Within HSE06, a germanium substitutional on silicon (site 3 of 3) in Ti13Si3 [Pmm2] (1 of 6 replaced) is found to have a DOS within ~0.4 eV of EF of 0.642 states/eV per atom. The (001) surface of Ru4Ni [Immm] (13.1 Å film) was studied in r2SCAN, where its DOS within ~0.2 eV of EF equals 1.050 states/eV per atom. Within r²SCAN+SOC, the (100) facet of LaMn2SiN [Cmcm] (3.8-Å-thick slab) (remark: not the ground state) is found to have a magnetization M of 1.14 μB/atom. Fr3HCl2 [P-3m1] was studied in HSE06, where its calculated widest DOS gap near the Fermi level EF equals 3.656 eV and its calculated energy gap between occupied and unoccupied states equals 3.656 eV. Within PBEsol, Ti7WO16 [P1] is found to have a magnetization M of 0.06 μB/atom. Within HSE06, a (110) film of MgAuSb (about 11 Å thick (on the ordered crystal's own axes), with Cd for the outermost Mg) (remark: doubtful) is found to have a WF of 4.45 eV. Within r²SCAN+rVV10, a neutral silicon-site vacancy in GeSi4C4Sn [I-4] (40-atom host supercell, chemical potentials taken from the elemental phases) is found to have an energy of formation of 3.89 eV. Within r²SCAN+rVV10, Zn substituting for Fe in Ta2VFe [P4/mmm] (1 in 8) (remark: doubtful) is found to have a DOS within ~0.4 eV of EF of 0.847 states/eV per atom, a degree of spin polarisation around EF of 10.23 %, a net spin magnetic moment per cell of 3.265 Bohr magnetons and a max. atomic spin moment ms of 1.522 Bohr magnetons.